HSE06 gives Ta4VMn5 [P4/mmm] (+2% (001) biaxial strain, out-of-plane dimension fixed) a density of states within about 0.2 eV of the Fermi energy of 0.187 states/eV per atom, a total energy per atom referenced to zero strain of 21.07 meV atom⁻¹ and an average in-plane stress (tensile positive) of 11.73 GPa. TASK predicts that Kr [Im-3m] (remark: doubtful) has a directionally averaged hole effective mass (harmonic mean) of 3.731 m_e. HSE06 predicts that HgIn4As4Se [R3m] (remark: doubtful: it includes the strain energy of another functional's geometry) has an E_f of -0.37 eV/atom. PBEsol gives YVOSe2 [C2/m] (without spin polarization) a density of states within about 0.2 eV of the Fermi energy of 1.292 states/eV per atom and an energy relative to the solution obtained from ferromagnetic initial spins of 396.7 meV per V atom. PBEsol+DMFT gives Y2Fe2CGe2 [C2/m] a calculated E_g of 0.00 eV. PBE0 predicts that AgBiSiSe4 [I-4] has a volume per atom of 28.0 Å^3/atom. PBEsol gives In4Ga3AlSb8 [P-4m2] a R at 589 nm of 43.10 %, an index of refraction at 589 nm of 4.023 and an optical constant k at λ = 193 nm of 2.065. r²SCAN predicts that NpIr2Si2 [P4/nmm] (uniaxial [001] strain of +2.25%, laterally clamped) (remark: not the ground state) has a density of states within about 0.2 eV of the Fermi energy of 0.776 states/eV per atom, a spin polarization P close to the Fermi level of 42.36 %, a largest atomic spin magnetic moment of 3.506 μB, a total energy per atom referenced to zero strain of 7.876 meV atom⁻¹ and a stress along the uniaxial loading direction (positive for tension) of 6.438 GPa. r²SCAN+D3(BJ) predicts that C8H2Cl4O4 [C2/m] (at 1.5 GPa) has a volume per atom of 12.9 Å^3/atom. DD-RSH-CAM gives Zr2PtS6 [P-3m1] a calculated min. direct gap of 1.932 eV. PBEsol predicts that Sr2BiI [R-3m] has a C13 of 15.15 GPa, a C33 of 29.37 GPa, a C44 of 14.77 GPa, a Poisson's ratio (Voigt–Reuss–Hill average) of 0.255, an aggregate compressional wave velocity V_P of 2.748 km s⁻¹ and a transverse elastic wave velocity in the polycrystal of 1.576 km s⁻¹. optPBE-vdW predicts that NiCu6Zn [P4/mmm] (+0.75% (001) biaxial strain) has a volume per atom of 12.3 Å^3/atom. HSE06@PBE predicts that aluminium arsenide (-3% (001) biaxial strain, out-of-plane dimension fixed) has a calculated min. direct gap of 3.251 eV. Experiment gives unstrained AlAs (F-43m) a smallest direct gap of 3.1 eV (0 K, at zone centre). r²SCAN predicts that Ca3Zn3Hg [Imm2] has a mass density of 4.892 g/cm^3, an average distance from each atom to its closest neighbor of 2.856 angstrom, a unit cell dimension a of 3.960 angstrom, a lattice constant b of 4.484 angstrom, a unit cell dimension c of 19.76 angstrom and an average distance from the Hg site to its 3 nearest neighbors of 2.700 angstrom. PBEsol predicts that Cr3Al [Pm-3n] has a bulk modulus B of 227 GPa. PBEsol+SOC predicts that TiAg2Al [Fm-3m] (on the lattice of TiCu2Al) has a density of states within about 0.2 eV of the Fermi energy of 0.521 states/eV per atom and a Fermi-surface average of v_F of 4.459 10⁵ m/s.